Computed values

When tetragonal SnAlAgTe4 (I-4) is calculated with r²SCAN and r²SCAN+rVV10 (remark: signs depend on the cell's orientation), the Pockels coefficient r41 is -8.81 pm/V, the Pockels coefficient r63 is -7.81 pm/V, the Pockels coefficient r51 is 3.09 pm/V and the Pockels coefficient r13 is 2.04 pm/V.
When benitoite-type BaSi4O9 is calculated with DFT-r2SCAN (remark: signs depend on the cell's orientation), the Pockels coefficient r22 is -1.10 pm/V.